wurtzite zinc(II) oxide (space group P6₃mc, hexagonal), N–Zn complex (N_O–Znᵢ), charge +2, spin 1/2, about C1 symmetry, nucleus: Zn with 3 O at 1.85 to 2.20 Å, 1 N at 1.97 Å and 2 Zn at 2.48 to 2.67 Å, 1.97 Å from the atom with the most spin / DD-PBE0 on HSE06 geometries (remark: the sign means little, as η is near 1) / eQV_zz/h (⁶⁷Zn) 38.2 MHz
bixbyite In2O3 (space group Ia-3), Zn on In's site next to a vacancy of In, charge -1, spin 1/2, on the In site with 6 O at a mean 2.18 Å and the In site with 6 O at a mean 2.19 Å, about C1 symmetry, nucleus: Zn with 5 O at 2.04 to 2.17 Å, part of the defect, 2.73 Å from the atom with the most spin / DD-PBE0 on HSE06 geometries / eQV_zz/h (⁶⁷Zn) 17.0 MHz / ∫(ρ↑ − ρ↓) dV over the atom's Voronoi cell 0.001 electrons
InGaZnO4 (space group P2/m), Sn on In's site next to Zn on Ga's site, Ga and Zn ordered in rows, charge +1, spin 1/2, on the In site with 6 O at a mean 2.19 Å, about Cs symmetry, nucleus: Zn with 4 O at 1.97 Å, part of the defect, 2.52 Å from the atom with the most spin / r2SCAN on HSE06 geometries / eQV_zz/h (⁶⁷Zn) 10.4 MHz / ∫(ρ↑ − ρ↓) dV over the atom's Voronoi cell 0.024 electrons
diamond cubic Si (space group Fd-3m), C on Si's site next to Zn on Si's site, charge 0, spin 1, about C3v symmetry, nucleus: Zn with 1 C at 2.08 Å and 3 Si at 2.55 to 2.56 Å, part of the defect, 2.55 Å from the atom with the most spin / DD-PBE0 on HSE06 geometries / eQV_zz/h (⁶⁷Zn) -31.9 MHz / ∫(ρ↑ − ρ↓) dV over the atom's Voronoi cell 0.205 electrons
sinoite (disilicon dinitride oxide), Si-site Zn (Zn_Si), charge +1, spin 3/2, about C1 symmetry, nucleus: Zn with 1 O at 1.81 Å and 3 N at 1.92 to 1.97 Å, part of the defect, 1.97 Å from the atom with the most spin / DD-PBE0 on HSE06 geometries (remark: not fully relaxed) / eQV_zz/h (⁶⁷Zn) -21.2 MHz / ∫(ρ↑ − ρ↓) dV over the atom's Voronoi cell 0.035 electrons